DFT results

According to PBEsol, U2SbN2 (space group P-3m1) has a DOS within ~0.2 eV of EF of 1.726 states/eV per atom, a spin polarization P close to the Fermi level of 74.46 % and a largest local spin magnetic moment μ_spin of 1.090 Bohr magnetons. According to r²SCAN, a neutral Sb vacancy (VSb) (site 2 of 3) in InAl3PSb3 (space group Pmm2) (32-atom cell) (remark: doubtful: the cell, or its vacuum, may be too small for this result) has an average outward relaxation of the first-neighbor shell around the defect of 0.092 Å and a displacement d_max of the most displaced host atom of 0.774 Å. At the EAM (force field) level, Ti2TaAl9 (space group C2/m) shows an isotropic shear modulus μ (Hill approximation) of 20.36 GPa, an aggregate Young's modulus Y (VRH) of 56.19 GPa, a Hill-averaged Poisson ratio of 0.380, a polycrystalline P-wave velocity of 4.957 km/s, a shear sound speed (polycrystalline) of 2.179 km/s and a ΘD (elastic) of 286.1 K. At the WC level, Ta replacing W (TaW) in WGe2 (space group I4/mmm) (1 in 9) shows a DOS within ~0.4 eV of EF of 0.291 states/eV per atom.